Simulation summary

| compound | symmetry | case | functional | remark | result |
|---|---|---|---|---|---|
| pyroxene NaGe2VO6 | - | - | r2SCAN+U and HSE06 | - | highest polar longitudinal frequency 937 cm-1 |
| NiCo4S8 | F-43m | - | DFT-r2SCAN | - | rms displacement along one axis at 0 K (Ni) 0.041 Å; rms displacement along one axis at 0 K (Co) 0.042 Å; rms displacement along one axis at 0 K (S) 0.048 Å |
| Eu2MgH6 | P-3m1, #164 | - | DFT-HSE06 | - | electronic permittivity 5.51; refractive index 2.35; birefringence 0.080; reflectance below the gap 0.162; electronic polarisability 14.6 Å³ per formula unit |
| BiCuOSe | P4/nmm, #129 | electron carriers | HSE06 with spin–orbit coupling | - | highest power factor over relaxation time (300 K) 7.3 ×10¹⁰ W/(m K² s); highest power factor over relaxation time (600 K) 26 ×10¹⁰ W/(m K² s); highest power factor over relaxation time (900 K) 50 ×10¹⁰ W/(m K² s) |
| Ag2CuMnO4 | P2/m, #10 | - | r2SCAN+U | - | mean phonon frequency (Ag) 120 cm-1; mean phonon frequency (Cu) 208 cm-1; mean phonon frequency (Mn) 328 cm-1; mean phonon frequency (O) 452 cm-1 |
| Al2SbP | I-42d, #122 | p-type transport | r2SCAN with spin–orbit coupling | - | Seebeck coefficient at 300 K (doping 1e+18 per cm³) 461 μV/K; Seebeck coefficient at 300 K (doping 1e+19 per cm³) 277 μV/K; Seebeck coefficient at 300 K (doping 1e+20 per cm³) 145 μV/K; Seebeck coefficient at 300 K (doping 1e+21 per cm³) 57 μV/K |
| TiGeO4 | P21/c, #14 | - | DFT-r2SCAN | - | highest polar longitudinal frequency 802 cm-1 |
| Cu2OCl2 | Fddd | at 600 K | DFT-r2SCAN | - | lattice thermal conductivity 2.0 W/(m K); isotopically pure lattice thermal conductivity 2.0 W/(m K); lattice thermal conductivity in 100 nm grains 1.7 W/(m K); lattice thermal diffusivity 0.87 mm²/s; isochoric heat capacity 2.26 MJ/(m³ K); heat capacity weighted anharmonic linewidth percent of frequency 5.0 |
| Sr3B2Se6 | C2/c, #15 | - | r2SCAN+rVV10 | - | highest phonon frequency 769 cm-1; highest longitudinal phonon frequency at gamma 769 cm-1; mean phonon frequency 209 cm-1; Debye temperature of the mean phonon frequency 402 K; widest phonon gap 287 cm-1; zero point energy 39.0 meV/atom |
| TlCu(SeO4)(OH) | P21/m, #11 | - | r2SCAN+rVV10 | - | energy above hull 0.0 meV/atom; cohesive energy 3.76 eV/atom; density 5.96 g/cm³; formation energy with spin-orbit coupling -0.873 eV/atom |
| In2Ti2O7 | C2/m, #12 | at 600 kelvin | DFT-r2SCAN | - | frequency below which heat is carried in 100 nm grains (50%) 67 cm-1; frequency below which heat is carried in 100 nm grains (90%) 357 cm-1 |
| 24R-SiC | R3m | - | DFT-r2SCAN | signs depend on the cell's orientation | piezoelectric stress coefficient (e15) 0.03 C/m²; piezoelectric stress coefficient (e22) 0.02 C/m²; piezoelectric stress coefficient (e31) 0.01 C/m²; piezoelectric stress coefficient (e33) 0.00 C/m² |
| PbTi2O6 | C2/m, #12 | at 600 kelvin | DFT-r2SCAN | - | lattice thermal conductivity within one 100 nm grain (a) 2.1 W/(m K); lattice thermal conductivity within one 100 nm grain (b) 3.8 W/(m K); lattice thermal conductivity within one 100 nm grain (c) 2.2 W/(m K) |
| Be4TeO7 | F-43m, #216 | - | DFT-r2SCAN | - | electronic permittivity 3.13; ionic permittivity 3.97; refractive index 1.77; birefringence 0.000; reflectance below the gap 0.077; electronic polarisability 10.8 Å³ per formula unit |
| Cd4Te3S | Pmm2 | - | r2SCAN+rVV10 and r2SCAN | - | strongest Raman line 100 cm-1; strongest Raman line percent of area 24; strongest Raman line efficiency 320 ×10⁻⁹ per cm per sr; total Raman efficiency 1400 ×10⁻⁹ per cm per sr; mean electronic permittivity 7.15 |
| Sr2LaF8 | Immm, #71 | - | DFT-r2SCAN | - | mean on site force constant (Sr) 120 N/m; mean on site force constant (La) 152 N/m; mean on site force constant (F) 73 N/m |